Simulation summary

When an O vacancy near the SiO2/Si3N4 interface (in the amorphous Si3N4, 0.2 Å away from interface 1) is calculated with HSE (remark: one site in one model; one charge is only metastable; the glass itself may hold the carrier; the defect moves or rebonds away from this site; this method missed its lab check), the +2/0 trap level above the valence band edge of amorphous Si3N4 is -0.19 eV and the +1/0 trap level above the valence band edge of amorphous Si3N4 is -0.81 eV.